First-principles data

RbAg3Se2 in C2/m, (110) surface, 8.3 Å film
functional: SCAN+rVV10
theoretical band gap: 1.64 eV

Ba2ZnAsBi in P21/m
functional: HSE06 hybrid DFT
theoretical band gap: 0.82 eV

β-Y2NCl3 in C2/m
functional: TASK
theoretical band gap: 3.18 eV

MnFe3Zn2Al2 in Fmmm
functional: DFT (PBEsol)
theoretical band gap: 0.00 eV